First-principles data

Task: estimate the HSE result for Li3Ba2TaN4 in C2/c.
Answer: mean distance from Ta to its 4 nearest neighbours 1.948 Å